Compound  Space group  Case  Method  Remark  Result
amorphous In-Ga-Zn oxide (In:Ga:Zn = 4:1:1)  -  O atom (bonded to 1 In, 1 Ga and 1 Zn; 3.75 Å from the defect) at an O vacancy (charge +2; the missing O was bonded to 2 In, 1 Ga and 1 Zn; nearest metals Zn at 2.2 Å, Ga at 2.3 Å, In at 2.5 Å, In at 2.5 Å and Ga at 3.2 Å)  HSE06 on r2SCAN geometries  such values missed their lab check; a learned potential made the glass; includes a lasting rearrangement of the glass  quadrupole coupling C_Q of ¹⁷O 5.31 MHz
the reaction Ir(MeCp)(cod)* → Ir(MeCp)* + cod* on Ir(211) precovered with 5.5 H per nm²  -  1.82 nm² cell, cod: 1,5-cyclooctadiene  rev-vdW-DF2  the barrier may be far too high, as the path may not begin at the reactant's lowest pose; a lower path may have been missed  Ir-C distance in the transition state (breaking bond) 2.40 Å; magnitude of the transition state's imaginary frequency (rigid slab) 52 cm-1; net Bader charge on the adsorbate in the transition state -0.35 e; zero-point correction to the forward barrier -0.14 eV
formation of solid rhodium from Rh(CH2CHCH2)(CO)2(g) and 8 H2O(g) with release of 5 CO2(g) and 21/2 H2(g)  -  -  r2SCAN+rVV10//rev-vdW-DF2  this method missed its lab check, putting depositions too far uphill  electronic reaction energy 3.01 eV; reaction free energy with each gas at 1 bar (200 °C) -1.80 eV; reaction free energy with each gas at 1 bar (300 °C) -2.42 eV; reaction free energy with each gas at 1 bar (400 °C) -3.08 eV
wurtzite ZnO, clean (10-10) surface  -  ordered monolayer of the sulfonic acid C4H10O3S (R-SO3H → RSO3* + H*, R = butyl, H* on a surface anion), Γ = 2.39 molecules nm⁻², 2/cell  rev-vdW-DF2  this kind of calculation missed its lab check; such tilts were far too large  mean tilt of the tails from the surface normal 75 degrees
wurtzite AlN  P6_3mc  vacancy–Be complex (V_Al–Be_Al), charge -1, spin 3/2, about Cs symmetry, nucleus: Al with 4 N at 1.87 to 1.91 Å, 1.87 Å from the atom with the most spin, mean of 2 alike  PBEsol on HSE06 geometries  a state with opposed spins is lower; the ground state is unsure; the isotropic part lacks core polarization  isotropic ²⁷Al hyperfine coupling a -8.63 MHz; axial ²⁷Al hyperfine coupling b (A∥ = a + 2b) 0.32 MHz
HfZrO4  Pc  substitutional Ag on the Hf site, polar orthorhombic phase, Hf and Zr in alternate (001) planes, charge -1, atom: O with 2 Zr at 2.06 to 2.17 Å, 1 Hf at 2.09 Å and 1 Ag at 2.58 Å, 2.6 Å from the defect  r2SCAN ΔSCF  such values missed their lab check  core-level O 1s binding-energy shift (relative to the same site in the perfect crystal) -0.80 eV; core-level O 1s binding-energy shift (relative to the mean over O's sites in the perfect crystal) -0.57 eV; initial-state part of the O 1s shift (relative to the same site in the perfect crystal) -0.71 eV; final-state (screening) part of the O 1s shift (relative to the same site in the perfect crystal) -0.09 eV
Ga-Zn-O in the amorphous phase (Ga:Zn at. ratio 1:2)  -  Ga atom (bonded to 4 O; 3.10 Å from the defect) at an O vacancy (charge +2; the missing O was bonded to 1 Ga and 2 Zn; nearest metals Zn at 1.8 Å, Ga at 1.9 Å, Zn at 2.2 Å, Ga at 3.1 Å and Zn at 3.4 Å)  r2SCAN meta-GGA  not checked against measurements; a learned potential made the glass; includes a lasting rearrangement of the glass; without the cell's charged background, about 0.2 eV higher per unit of positive charge; with the core hole its sign may differ  initial-state Ga 1s binding-energy shift (relative to its element's mean in the defect-free film) 0.29 eV; initial-state Ga 1s binding-energy shift (relative to the same atom without the defect) -0.17 eV
Ga-Zn-O in the amorphous phase (Ga:Zn at. ratio 1:5)  -  O atom (bonded to 4 Zn; 3.64 Å from the defect) at an O vacancy (charge +2; the missing O was bonded to 1 Ga and 2 Zn; nearest metals Ga at 2.4 Å, Zn at 2.7 Å, Zn at 2.7 Å, Zn at 2.7 Å and Zn at 2.8 Å)  r2SCAN meta-GGA  such values missed their lab check; a learned potential made the glass  quadrupole coupling C_Q of ¹⁷O -1.60 MHz; field-gradient asymmetry η 0.78
gaseous GaMe(iPr)  -  name: isopropyl(methyl)gallium  binary-encounter-Bethe (BEB) theory on G0W0 levels//ωB97X-D3(BJ)  not checked against measurements  electron-impact ionization rate coefficient (Maxwellian electrons, kT = 2 eV) 8.4e-16 m³/s; electron-impact ionization rate coefficient (Maxwellian electrons, kT = 3 eV) 4.9e-15 m³/s; electron-impact ionization rate coefficient (Maxwellian electrons, kT = 5 eV) 2.6e-14 m³/s; electron-impact ionization rate coefficient (Maxwellian electrons, kT = 10 eV) 1.2e-13 m³/s
NiAl3  Pnma  cementite-type structure, axes c < a < b, in shear on (010) along [001], other stresses relaxed  r2SCAN meta-GGA  -  true shear stress (at 17.5% shear strain) 9.12 GPa; true shear stress (at 21% shear strain) 8.33 GPa
RuAl  Pm-3m  substitutional Bi on the Ru site, rich limits from the elemental reference phases or the onset of spontaneous vacancy formation, neglecting secondary compound phases  PBEsol on r2SCAN geometries  not checked against measurements; may not be converged with the cell's size  solution energy (Ru-rich, Bi from bulk Bi) 2.58 eV; solution energy (Al-rich, Bi from bulk Bi) 1.32 eV
diamond cubic Si  Fd-3m  Au on Si's site next to interstitial Cr, net spin 3 μB at charge 0 and 4 μB at charge -1  DD-r2SCAN  -  transition level above valence band (0/-1) 1.02 eV; transition level below conduction band (0/-1) 0.13 eV
amorphous In-Ga oxide (In:Ga = 1:5)  -  Ga atom (bonded to 5 O; 2.42 Å from the defect) at interstitial H (charge -1; as a hydroxyl; nearest metals Ga at 2.2 Å, Ga at 2.4 Å, In at 2.7 Å, In at 3.0 Å and Ga at 3.2 Å)  HSE06 on r2SCAN geometries  such values missed their lab check; a learned potential made the glass; metals trap two of the electrons, and in HSE06 such forms are almost never as stable as charge +1; includes a lasting rearrangement of the glass; the sign means little, as η is near 1  quadrupole coupling C_Q of ⁷¹Ga 20.7 MHz
fluorinated m-HfO2(-111) at a coverage of 18.3 F atoms nm⁻²  -  surface F atom (bonded to Hf, and to Zr of the adsorbate; 0.6 Å below the adsorbate-free surface's top heavy atom) beside intact adsorbed ZrCl4, 0.76 nm⁻² coverage  r2SCAN on r2SCAN+rVV10 geometries  the surface is metastable, as it has a lower form; partly dissociated, with a bond stretched by over 18%  Bader charge of F (ground state) -0.73 e; Bader charge of F (with the core hole, counting its charge) -0.01 e
B_Zr in a-ZrB2  -  arithmetic mean over sites  PBEsol on r2SCAN geometries  not checked against measurements; a learned potential made the glass; some hops differ from the host atom's; some hops don't start from their lowest state; sites were chosen for an easy hop of the host's atom  binding energy to a neighbouring Zr vacancy (positive if they attract) -0.02 eV; activation energy of the vacancy hop relative to Zr's own (barrier difference less binding) -0.58 eV
the reaction SiBrCl2* → SiBrCl* + Cl* on Si-terminated HfSi(210) (axes b < c < a)  -  -  rev-vdW-DF2  this method missed its lab check  activation barrier from the adsorbed reactant 0.10 eV
a-InGaZnO (In:Ga:Zn = 2:3:1)  -  In atom (bonded to 6 O; 3.66 Å from the defect) at an O vacancy holding two H (charge +2; as one H on metal and a hydroxyl; the missing O was bonded to 1 In, 2 Ga and 1 Zn; nearest metals Ga at 1.8 Å, Ga at 2.3 Å, In at 2.4 Å, Zn at 2.8 Å and Ga at 3.4 Å)  LAK on r2SCAN geometries  such values missed their lab check, which had only other elements; a learned potential made the glass  quadrupole coupling C_Q of ¹¹⁵In -291 MHz
SiC  P6_3mc  primary C recoil, 4H structure, one of the nonequivalent lattice sites, 4-fold coordinated by Si, 192-atom simulation cell, T = 0 K, initial velocity along [0.45 0.55 -1 0.12] at 26° to a nearest-neighbor direction, aimed 0.8 Å wide of the C atom 3.0 Å ahead  r2SCAN molecular dynamics  not checked against measurements  energy stored in the relaxed damage (after a recoil of 51.4 eV) 9.23 eV
the aqueous cleavage of the Zr-O bond of Zr(OH)3-OZr(OH)3 (a cluster model of ZrO2) by HF2⁻  -  4 further explicit waters, etchant at 1 mol/L, a path on which the metal first binds the new group  ωB97M-V/SMD//B3LYP-D4  this method missed its lab check; includes the metal's uptake of water; the metal may hold too few waters; forms with a further bridge, which can be much lower, were left out  Gibbs energy of the product complex relative to the separated reactants (25 °C) -140.2 kJ/mol
bare TiN(100)  -  one impact of a neutral 50 eV Ar atom, incident at 30° from the normal, on a line that passes 0.06 Å from N at the top and 1.98 Å from Ti 0.2 Å below the top, slab at 0 K  r2SCAN molecular dynamics  not checked against measurements; one trajectory, not a mean  kinetic energy of the reflected Ar 5.14 eV; share of its energy that the reflected Ar keeps 10.3 %; exit angle of the reflected Ar (from the normal) 7 degrees; scattering angle of the reflected Ar (from its incident direction) 157 degrees
TiN(001)/a-HfO2/TiN(001) MIM structure  -  Hf atom (bonded to 4 O at 1.91 to 2.59 Å and 1 N at 2.03 Å; 1.9 Å from the defect's centre; 3.4 Å into the amorphous HfO2 from the electrode's outer plane) at an O vacancy (2.2 Å into the amorphous HfO2 from the electrode's outer plane) in a stack  LAK ΔSCF on r2SCAN geometries  atoms' shifts narrowly missed their lab check; one small model of the interface; the stack has a lower, rebuilt form; includes a wider rearrangement of the stack; atoms move off their sites; a final state screened by an electron from the metal, up to 1 eV under the poorly screened one; the oxide's binding energies are probably too high  difference of the Hf 4f binding energy from that of gaseous HfF4 (the solid's counted from the Fermi level, and the gas's from the vacuum level) -8.40 eV
α-Al2O3  R-3c  interstitial Rh, charge +2, spin 1/2, about Ci symmetry, nucleus: Al with 6 O at 1.81 to 2.08 Å, 2.86 Å from the atom with the most spin, mean of 2 alike  r2SCAN on HSE06 geometries  the isotropic part lacks core polarization  isotropic ²⁷Al hyperfine coupling a -1.63 MHz; axial ²⁷Al hyperfine coupling b (A∥ = a + 2b) 0.63 MHz
pristine hexagonal-phase La2O3(0001) slab after HF adsorption at 5.8 per nm²  -  1.20 nm² slab cell  r2SCAN+rVV10  a rebuilt layer, which a real surface needn't reach; from a provisional projection  mean ICOHP of the intact back bonds to La before the modification (surface O bonded to 1 H of the added atoms) -4.57 eV; mean ICOHP of the intact back bonds to La after the modification (surface O bonded to 1 H of the added atoms) -2.35 eV
clean GaAs(110) surface  -  etch step *GaCl + HCl(g) → *GaCl-Cl + H (on 1 As), where Cl is shared with Ga (HCl splitting its H-Cl bond; once the site has reacted with 1 HCl), A_cell = 1.35 nm²  rev-vdW-DF2//r2SCAN+rVV10  not checked against measurements; a barrierless path may exist; a higher saddle may lie on the way; a lower path may exist; the molecule first splits at other atoms; the saddle covers only a later part of the step  activation barrier (from the start of the path) 0.86 eV; transition-state energy (relative to the separated reactants) -0.20 eV
reaction Ni(Cp)* → Ni* + (Cp)* on Al-terminated NiAl(100)  -  -  rev-vdW-DF2  this method puts whole depositions too far uphill  reaction energy (each species adsorbed separately) -0.01 eV
one O atom on free-standing graphene with a single C vacancy whose 3 rim atoms are replaced by N  -  -  RPBE-D3(0) on r2SCAN+rVV10 geometries  r2SCAN+rVV10 missed the one such barrier measured; bonds of the sheet break open; partly strain, at r2SCAN+rVV10's lattice constant  barrier to pass through the sheet from where it lands 2.44 eV; energy relative to the free atom (at the transition state for passing through) -0.52 eV; energy relative to ½ O2 (at the transition state for passing through) 2.36 eV; energy relative to an adatom on the pristine sheet (at the transition state for passing through) 1.30 eV
zinc blende GaN with Mg on 18.8% of the cation sites and compensating vacancies on 6.25% of the N sites  -  stress-free, one quasi-random Ga39Mg9N45 cell  HSE06 on r2SCAN+rVV10 geometries  not checked against measurements  highest filled level relative to the wurtzite phase's (aligned at the anions) 0.03 eV; lowest empty level relative to the wurtzite phase's (aligned at the anions) 0.10 eV
TiSi2  Cmcm  bound Br–vacancy pair, with the vacancy on the Ti site,, Br neighboring 8 Si, incl. Ti vacancy formation, μ_Br from Br2(g), μ_Ti from pure Ti  PBEsol on rescaled r2SCAN geometries  not checked against measurements  solution energy (without zero-point energy) 6.57 eV; solution energy (with zero-point energy from r2SCAN) 6.59 eV
C-type Sc2O3  -  substitutional Pd on the Sc site, Wyckoff 8a site, 6-fold coordinated by O, mean neighbour distance 2.12 Å  HSE06 hybrid DFT  less sure for a partly filled d or f shell; the host's gap may be too narrow  transition level above valence band (+1/0) 2.38 eV; transition level below conduction band (+1/0) 3.33 eV; transition level above valence band (0/-1) 2.69 eV; transition level below conduction band (0/-1) 3.02 eV; transition level above valence band (-1/-2) 4.06 eV; transition level below conduction band (-1/-2) 1.65 eV
single Re atom on Se-deficient freestanding monolayer 1T-PtSe2, with a closest pair of Se atoms removed from the top and bottom surfaces  -  adsorption site, 46-atom periodic sheet  r2SCAN+rVV10  -  highest filled level relative to the vacuum (on the atom's side) -5.39 eV; lowest empty level relative to the vacuum (on the atom's side) -4.65 eV
alpha-Ge  -  In–C complex (In_Ge–C_Ge), at the measured lattice, charge -1, atom: C with 3 Ge at 2.05 to 2.06 Å and 1 In at 2.27 Å, part of the defect  r2SCAN ΔSCF  such values missed their lab check; one k-point can split like atoms by about 0.3 eV  core-level C 1s binding-energy shift (relative to C on Ge's site at charge 0) -0.74 eV; initial-state part of the C 1s shift (relative to C on Ge's site at charge 0) -0.78 eV; final-state (screening) part of the C 1s shift (relative to C on Ge's site at charge 0) 0.04 eV
gas-phase reaction of the precursor Ir(hfac)(CO)2 with the co-reactant SiH4, giving IrH(SiH3)(hfac)(CO)2 by oxidative addition  -  hfac: hexafluoroacetylacetonate  transition-state theory with Eckart tunneling on ωB97M-V//ωB97X-D3(BJ)  this method missed its lab check on rates; may be far slower at low pressure  log10 of the rate constant in cm³ molecule⁻¹ s⁻¹ (100 °C, high-pressure limit) -20.6; log10 of the rate constant in cm³ molecule⁻¹ s⁻¹ (200 °C, high-pressure limit) -19.0; log10 of the rate constant in cm³ molecule⁻¹ s⁻¹ (300 °C, high-pressure limit) -18.0; log10 of the rate constant in cm³ molecule⁻¹ s⁻¹ (400 °C, high-pressure limit) -17.2